Calculated properties

Q: What does DFT (r2SCAN) give for a Ga atom (bonded to 4 O; to 5 O without the defect; 3.27 Å from the defect) at an O vacancy holding one H (charge -1; as H on metal; the missing O was bonded to 2 In and 2 Zn; nearest metals Zn at 1.8 Å, In at 2.1 Å, Zn at 2.1 Å, In at 2.4 Å and Ga at 3.3 Å) in amorphous InGaZnO4 cooled from the melt at 270 K/ps (remark: such values missed their lab check; a learned potential made the glass; it may ionize in a larger cell; metals trap two of the electrons, and in HSE06 such forms are almost never as stable as charge +1)?
A: The ⁷¹Ga QCC (C_Q) is 22.1 MHz and the electric field gradient asymmetry parameter is 0.48.